| formula | space group | system | functional | remark | result |
|---|---|---|---|---|---|
| MoF6 adsorbed on bare RuAl(110) | - | coverage 1.00 per nm², intact | r2SCAN+rVV10 | this method missed its lab check; partly dissociated, with a bond stretched by over 18%; at best metastable, as a reacted form is lower in r2SCAN+rVV10 | adsorption energy E_ads (negative = exothermic) -3.25 eV |
| the gas-phase dissociative electron attachment e⁻ + ZnMe(OH) → Zn(OH) + CH3⁻ | - | - | B2GP-PLYP-D3(BJ)//ωB97X-D3(BJ) | not checked against measurements | thermodynamic threshold (T = 0 K) 3.21 eV |
| gas-phase dissociative electron attachment e⁻ + SeMe(SH) → Se(SH) + CH3⁻ | - | - | B2GP-PLYP-D3(BJ)//ωB97X-D3(BJ) | not checked against measurements | thermodynamic threshold (T = 0 K) 2.36 eV |
| Si(100)-(2×1), with one H on each dimer atom | - | reaction Si-H* + HfCp2Cl2 → Si-Cl* + HfH(C5H5)2Cl (HfCp2Cl2 = dichlorobis(cyclopentadienyl)hafnium), 1.18 nm² cell, gas at 10 Pa | transition-state theory on optB88-vdW//r2SCAN+rVV10 | r2SCAN+rVV10 missed its lab check on sticking probabilities | Arrhenius activation energy referenced to the adsorbed state at 250 °C 1.27 eV; log10 of the rate constant from the adsorbed state in s⁻¹ at 250 °C -0.1; log kb (base 10, backward reaction, s⁻¹) at 250 °C 7.2; base-10 logarithm of the reactive sticking coefficient, 250 °C -11.6 |
| polar orthorhombic (Pca2_1) Hf0.5Zr0.5O2, Y on 6.25% of cation sites, compensating O vacancies on 1.56% of O sites, uncompensated O vacancies on 3.12% of O sites | - | stress-free, one quasi-random Hf15Zr15Y2O61 cell, uniform polarization reversal with the polar and spacer layers swapping roles | DFT (LDA) | the same calculation in r2SCAN+rVV10 missed its lab check; the saddle didn't fully converge; an electronic state is unsure; real films switch at far lower fields | Ec (intrinsic, max. path slope, forward) 8.4 MV/cm; homogeneous-switching coercive field from the path's steepest slope, backward 7.6 MV/cm |
| alpha-Al2O3 | R-3c, #167 | As_Al center | r2SCAN with HSE06 band edges | a further charge may be stable | highest stable charge state 2 e; lowest thermodynamically stable charge state -4 e |
| amorphous In-Ga-Zn oxide (In:Ga:Zn = 2:1:3) | - | H atom (neighbours Zn at 1.59 Å (which has 2 O), In at 2.33 Å (5 O); nearest O at 2.84 and 2.86 Å) at an O vacancy holding two H (charge +2; as one H on metal and a hydroxyl; the missing O was bonded to 1 In and 2 Zn; nearest metals Zn at 1.9 Å, In at 2.2 Å, Zn at 2.4 Å, In at 3.1 Å and Zn at 3.6 Å) | DFT-r2SCAN | such values missed their lab check, which had only other elements; a learned potential made the glass | ²H quadrupolar coupling constant (C_Q) 0.063 MHz; EFG asymmetry parameter η 0.10 |
| hydroxylated (101) surface of α-cristobalite SiO2, 4.9 OH nm⁻², all single silanols | - | reaction O-MoCl4* + H2 → O-MoHCl3* + HCl (co-reactant's ligand exchange; following O-H* + MoCl5 → O-MoCl4* + HCl; the grafted Mo is bonded to one O of the surface), 1.63 nm² cell | r2SCAN+rVV10 | - | net Bader charge of the reacting Mo atom at the saddle point 2.18 e; net Bader charge of the reacting Cl atom at the saddle point -0.43 e |
| SiOₓ glass (x = 1.75, simulated as Si40O70) | - | reaction Si-O + HF → Si-F + H-O of one molecule with one Si-O bond, at one 1.63 Å bond picked as typical, with the attacked Si bonded to 3 O and 1 Si, and the leaving O to 2 Si at an angle of 147° to the bond | PBE0-D3(BJ) on r2SCAN+rVV10 geometries | not checked against measurements; the glass is a bond-switching model | reactant complex energy with respect to the isolated molecule and the empty glass -0.25 eV |
| gaseous SiF3(StBu) | - | - | PBE0-D3(BJ) | - | dipole moment 3.35 D; E(HOMO) -7.69 eV; theoretical HOMO/LUMO gap, ΔEH-L 7.29 eV; zero-point vibrational energy 351.3 kJ mol⁻¹; entropy at 298 K and standard pressure 435 J/(mol K); harmonic wavenumber of the most intense infrared absorption 859 cm-1 |
| H-passivated GaN(0001) (2×2) surface with N adatoms | - | neutral Be atom on Ga's site, 1.05 nm² cell | r2SCAN+rVV10 | includes a rearrangement of the surface; the polar slab has an unscreened field | mean length of the Be atom's bonds to the host (in the top atomic layer (a site that bears an adatom)) 1.73 Å; avg. Be-host bond length (Be in atomic layer 3) 1.70 Å |
| gas-phase dissociative electron attachment e⁻ + NbCl4(NHMe) → NbCl4 + NHMe⁻ | - | - | r2SCAN-D4//ωB97X-D3(BJ) | not checked against measurements | thermodynamic threshold (T = 0 K) 2.36 eV |
| AlFI2 adsorbed on the Al/Rh-terminated RhAl(110) surface | - | - | rev-vdW-DF2 | a bond is so stretched that an adsorbate may be little more than its pieces; some starts fell apart, so it may be short-lived | zero-point energy change on adsorption (ΔZPE) 0.01 eV; Bader charge on the adsorbate (net) 0.34 e; work function change upon adsorption at one adsorbate per 1.01 nm² 0.11 eV; highest harmonic wavenumber of the adsorbate 821 cm-1 |
| OH-terminated 4H-SiC(0001) (one OH per surface Si atom) | - | F atom (bonded to B) of intact adsorbed BF3, coverage 1.02 per nm² | HSE06 ΔSCF on r2SCAN+rVV10 geometries | its lab check passed, but had no case like this; an idealized termination | F 1s core-electron binding energy (CEBE) from the adsorbate-free substrate's vacuum level on a scale anchored to one measured line 690.96 eV |
| gas-phase dissociative electron attachment e⁻ + GeMeCl → GeMe⁻ + Cl | - | - | CCSD(T)//ωB97X-D3(BJ) | not checked against measurements | thermodynamic threshold (T = 0 K) 3.30 eV |
| fluorinated anatase TiO2(101), with 10.3 F per nm² | - | ligand transfer F* + TiCl4 → Cl* + TiFCl3, which hands Cl to a top Ti atom (originally bonded to 4 O and 2 F), 1.16 nm² cell | r2SCAN+rVV10 | - | ΔZPE of activation from the adsorbed state -0.01 eV; ZPE correction to the transition-state energy (vs. separated reactants) 0.01 eV; zero-point vibrational energy correction to the adsorption energy before reaction 0.01 eV; zero-point vibrational energy correction to the overall reaction energy, separated reactants to separated products 0.00 eV |